DFT results

formula  symmetry  case  theory  volume [Å³ per atom]
ordered W₀.₅Mo₀.₅SSe  Cm  -0.75% biaxial strain in the (100) plane  r2SCAN+D3(BJ)  19.0